DFT results

At the HSE06 hybrid DFT level, a pair made of a vanadium substitutional on Si and a F interstitial defect in 4H-carborundum (4H polytype, charge -2, spin 1, on the hexagonal site of Si, about Cs symmetry, nucleus: V with 1 F at 1.92 Å and 4 C at 2.03 to 2.09 Å, part of the defect and with the most spin) (remark: not checked against measurements) shows a vanadium-51 quadrupolar coupling CQ of 9.32 MHz and a quadrupolar asymmetry parameter ηQ of 0.00.